Computed values

When TiCu4Zn3 [P4/mmm] is calculated with r²SCAN, the average volume per atom is 13 Å^3/atom.
We ran r²SCAN+U on Fe3O2(PO4)2 [P21/c] and found that its energy offset ΔE to the next same-spin valence band is 0.02 eV.
When C18H22N4O8 [P-1] is calculated with r²SCAN+rVV10, the elastic stiffness constant C44 is 14.6 GPa, the elastic stiffness constant C55 is 10.8 GPa, the elastic stiffness constant C66 is 5.9 GPa, the elastic stiffness constant C14 is -2.9 GPa, the elastic stiffness constant C15 is 10.7 GPa and the elastic stiffness constant C16 is 3.6 GPa.
When Na3VO2S2 [Pbca] is calculated with HSE, the calculated band gap Eg is 3.4 eV.
We ran r²SCAN on ordered Ba0.25Sr0.5Ca0.25 [P2/m] and found that its average volume per atom is 55 Å^3/atom.
We ran r²SCAN on NpBPO [Pmc21] and found that its Np 6d contribution to N(EF) in states per eV per Np atom is 0.11, its Np 5f contribution to N(EF) in states per eV per Np atom is 0.18, its B 2p contribution to N(EF) in states per eV per B atom is 0.090, its P 3p contribution to N(EF) in states per eV per P atom is 0.025 and its O 2p contribution to N(EF) in states per eV per O atom is 0.031.
When TiNi5Sb [P4/mmm] is calculated with r²SCAN, the imaginary part of the interband dielectric function at 0.5 eV is 26, the imaginary part of the interband dielectric function at 0.75 eV is 64, the imaginary part of the interband dielectric function at 1 eV is 49, the imaginary part of the interband dielectric function at 1.25 eV is 49, the imaginary part of the interband dielectric function at 1.5 eV is 64 and the imaginary part of the interband dielectric function at 2 eV is 30.
When RbNa2PSe4 [P-421c] is calculated with r²SCAN+rVV10, the basal-plane hole effective mass is 2.1 m_e and the mh* along c is 1.8 m_e.
We ran r²SCAN+rVV10 on RbPbInBr6 [P-31c] and found that its per-atom electron population of the occupied Rb(4p) states is 6.0, its normalized first moment of the occupied Rb 4p projected density of states about the VBM is -9.25 eV, its per-atom electron population of the occupied Pb(6s) states is 2.0, its normalized first moment of the occupied Pb 6s projected density of states about the VBM is -6.08 eV, its per-atom electron population of the occupied Pb(6p) states is 1.3 and its per-atom electron population of the occupied In(5s) states is 0.9.
When CrB-type LaGa [Cmcm] is calculated with r²SCAN, the average spin moment per La atom including induced moments is 0.08 μ_B.
We ran r²SCAN on Rb2GeTeO6 [R3] and found that its me* in the ab plane is 0.42 m_e and its conduction-band effective mass along c is 0.81 m_e.
When Ba2Sr4As3O2 [I4/mmm] is calculated with r²SCAN+rVV10, the Ba 5d contribution to N(EF) in states per eV per Ba atom is 0.19, the Sr 4d contribution to N(EF) in states per eV per Sr atom is 0.11, the As 4s contribution to N(EF) in states per eV per As atom is 0.002, the As 4p contribution to N(EF) in states per eV per As atom is 1.34 and the O 2p contribution to N(EF) in states per eV per O atom is 0.093.